Simulation summary

Q³ α-cristobalite SiO₂(101) surface (4.9 SiOH nm⁻²), band of the O-H stretch of weakly hydrogen-bonded OH bonded to Si (the lower in wavenumber of 2 such; one mode per cell) at the reacting site before the step O-SiMe3* + MoO2Cl2 → O-MoO2Cl* + SiMe3Cl (earlier: SiMe3(NMe2) binds at O-H and loses NMe2 as HNMe2), slab model with a cell area of 1.6 nm² / r2SCAN+rVV10 (remark: such values missed their lab check in r2SCAN+rVV10; rough for a hydrogen-bonded group) / ν_anh (Morse estimate): 3499 cm⁻¹